α-cristobalite SiO2(101) with 4.9 Q3 silanols (single Si-OH) per nm², reaction O-Fe(iPr-amd)* + H2O + H2O → O-Fe(OH)* + HiPr-amd + H2O (co-reactant's ligand exchange; following O-H* + Fe(iPr-amd)2 → O-Fe(iPr-amd)* + HiPr-amd; the grafted Fe is bonded to one O and one OH of the surface; iPr-amd = N,N'-diisopropylacetamidinato), 1.63 nm² cell by transition-state theory on ωB97M-V//r²SCAN+rVV10 (remark: r2SCAN+rVV10 missed its lab check on barriers; the products lie above the transition state) → log10 of the rate constant in s⁻¹ from the adsorbed state at 100 °C 8.8, log10 of the rate constant in s⁻¹ from the adsorbed state at 200 °C 9.4, log10 of the rate constant in s⁻¹ from the adsorbed state at 300 °C 9.8, log10 of the rate constant in s⁻¹ from the adsorbed state at 400 °C 10.1